DFT results

LDA on r2SCAN+rVV10 geometries gives a substitutional Mg–Hf pair on Al sites at the 180° (11-20) domain wall of wurtzite AlN (inversion boundary with armchair geometry, translated as a flat plane, one defect of charge 0 per 107 Å² of boundary, on sites (0.333, 0.667, 0) and (-0.667, -0.333, 0) of the nonpolar prototype cell) (remark: not checked against measurements) a largest overall uphill energy for the domain wall to get past the defect, easier of the two directions of 2.011 eV, a highest overall energy barrier for domain-wall motion past the defect in the harder direction of 2.015 eV and a barrier to domain-wall motion in the defect-free reference, same wall area of 1.946 eV.
LDA on r2SCAN+rVV10 geometries gives Y_Hf–V_O pair at the 180° (100) DW in polar o-phase HfO2 (Pca2_1) (with the tetragonal pattern reversed and the polar layers in register, charge +1, defect at (0, 0, 0) and (0.25, -0.25, -0.25) of the non-polar parent's cell, 3-fold O site, one defect per 51 Å² of wall, wall moving with oxygen crossing the cation plane) (remark: not checked against measurements; the defect changes its form as the wall passes; a layer can be half reversed, so the wall's places are only nominal; the wall slides freely from some places; uncorrected for its images' field, which can attract the wall) a largest overall uphill energy for the domain wall to get past the defect, easier of the two directions of 1.100 eV and a highest overall energy barrier for domain-wall motion past the defect in the harder direction of 1.285 eV.
LDA on r2SCAN+rVV10 geometries gives an interstitial O at the 180° domain wall on (010) in polar orthorhombic (Pca21) Hf0.5Zr0.5O2 (Pbca-type DW (tetragonal-mode reversal, no polar-layer shift), alternating (001) cation planes, charge state -2, defect site (0.5, 0, 1) of the nonpolar parent, 53 Å² of DW per defect, DW migration with O crossing the cation plane) (remark: not checked against measurements; the defect partly reverses its neighbours; the defect changes its form as the wall passes; a layer can be half reversed, so the wall's places are only nominal; the extra O can hold its layer partly reversed; a lower path may be missing; uncorrected for its images' field, which can attract the wall) a largest overall uphill energy for the domain wall to get past the defect, easier of the two directions of 0.986 eV and a highest overall energy barrier for domain-wall motion past the defect in the harder direction of 1.000 eV.
PBEsol on r2SCAN+rVV10 geometries predicts that a V_Ga–O_N defect pair at the 180° domain wall on the (21-30) plane of wurtzite GaN (IDB* inversion domain boundary, kinks every 2½ unit cells, wall step by motion of these kinks, defect charge -2, positions (0.333, 0.667, 0) and (-0.333, 0.333, 0) in units of the nonpolar parent's lattice vectors, 1 defect per 87 Å² of wall) (remark: not checked against measurements; uncorrected for its images' field, which can attract the wall) has a largest overall uphill energy for the domain wall to get past the defect, easier of the two directions of 1.716 eV and a highest overall energy barrier for domain-wall motion past the defect in the harder direction of 1.836 eV.